r²SCAN run on LiLu2NbO6 (P21/c), +1.6% biaxial strain in the (010) plane finished: average volume per atom = 11.8 Å3/atom